Computed values

Within r2SCAN, Mn$_{2}$CoInC in P4/mmm (remark: metallic, and in good metals electrons carry most of the heat) is found to have a B/G of 1.84, a longitudinal wave speed c$_{L}$ of 5.78 km s⁻¹, a transverse wave speed c$_{T}$ of 3.24 km s⁻¹, an average sound speed v$_{avg}$ of 3.61 km s⁻¹, a T$_{D}$ of 460 K and a minimum lattice thermal conductivity κ$_{min}$ of 1.2 W/m-K.

Within r2SCAN+rVV10, orthorhombic barium dibromide is found to have a B/G of 2.50, a longitudinal wave speed c$_{L}$ of 3.11 km s⁻¹, a transverse wave speed c$_{T}$ of 1.59 km s⁻¹, an average sound speed v$_{avg}$ of 1.78 km s⁻¹, a T$_{D}$ of 164 K and a minimum lattice thermal conductivity κ$_{min}$ of 0.34 W/m-K.